Computed values

Compound  Case  Functional  Remark  Result
amorphous Ga2O3  O atom (neighbours Ga at 1.90 Å (which has 5 O), Ga at 1.97 Å (3 O), Ga at 2.17 Å (5 O); 3.02 Å from the defect) at interstitial H (charge -1; as H on metal; nearest metals Ga at 1.5 Å, Ga at 2.3 Å, Ga at 3.0 Å, Ga at 3.4 Å and Ga at 3.5 Å)  HSE06 ΔSCF on r²SCAN geometries  not checked against measurements; a learned potential made the glass; usually not the lowest form at this charge; includes a lasting rearrangement of the glass; without the cell's charged background, about 0.2 eV higher per unit of positive charge  core-level O 1s binding-energy shift (relative to its element's mean in the defect-free film) -0.32 eV
the gas-phase ion-pair formation e⁻ + AlMe(NMe2) → AlMe⁺ + NMe2⁻ + e⁻  -  B2GP-PLYP-D3(BJ)//ωB97X-D3(BJ)  not checked against measurements  thermochemical threshold energy at 0 K 9.65 eV
monoclinic HfO2  Mo interstitial defect (Mo_{i}), charge +2, spin 1, about Ci symmetry, nucleus: Hf with 7 O at 2.03 to 2.25 Å, 3.3 Å from the atom with the most spin, mean of 2 alike  PBEsol on HSE06 geometries  hardly checked against measurements for such a metal; the ground state is unsure; the isotropic part lacks core polarization  isotropic ¹⁷⁷Hf hyperfine coupling a 2.88 MHz; axial ¹⁷⁷Hf hyperfine coupling b (A∥ = a + 2b) 0.15 MHz
bare monoclinic ZrO2(-111)  F atom (bonded to C, and to Zr of the surface) of intact adsorbed hexafluoroacetylacetone (enol), coverage 0.75 per nm²  PBEsol ΔSCF on r²SCAN+rVV10 geometries  not checked against measurements; at best metastable, as a reacted form is lower  core-level F 1s binding-energy shift (relative to F bonded to C in gaseous Hhfac, 1.35 Å from its heavy neighbour) -1.70 eV